When the (110) surface of TiVSi4 in F222 (4.1 Å film) is calculated with DFT (PBE), the mean distance to the nearest neighbour is 2.497 Å, the distance between the film's outermost nuclei is 2.350 Å and the shortest distance between two atoms is 2.445 Å.